Crystal, Symmetry, Functional, Result
Zr2MgO5, Cmcm, rigid-ion Morse (force field), lowest optical phonon at the zone centre (negative if imaginary) 64.58 cm⁻¹
kesterite ZnAg2SiS4, -, r2SCAN meta-GGA, lowest optical phonon at the zone centre (negative if imaginary) 32.14 cm⁻¹; mean electronic relative permittivity 5.882; long-wavelength refractive index (mean over directions) 2.425; birefringence (extraordinary less ordinary index) -0.075